DFT results

orthorhombic W3TaSe6Te2 (space group Pmm2, no. 25) | GGA-PBE (remark: doubtful: it includes the strain energy of another functional's geometry) | ΔEf: -0.43 eV/atom
K6Mn2O5 (space group P42/mnm) | PBE+U | ΔEf: -1.53 eV/atom
monoclinic ScCu3Al2O6 (space group C2/m, no. 12) | r²SCAN | ΔEf: -2.36 eV/atom
rhombohedral Sn2ZrTiO6 (space group R3m, no. 160) | r²SCAN | ΔEf: -2.58 eV/atom
trigonal Li2Ga2Se3Te (space group P3m1, no. 156) | DFT-LDA (remark: doubtful: it includes the strain energy of another functional's geometry) | ΔEf: -0.55 eV/atom
hexagonal Cd2Bi (space group P-6m2, no. 187) | r²SCAN (remark: doubtful: it includes the strain energy of another functional's geometry) | ΔEf: 0.17 eV/atom
hexagonal Li2AuNbO4 (space group P-6m2, no. 187) | GGA-PBE (remark: doubtful: it includes the strain energy of another functional's geometry) | ΔEf: -1.54 eV/atom
ZnGeO3 (space group C2/m) | GGA-PBE | ΔEf: -1.49 eV/atom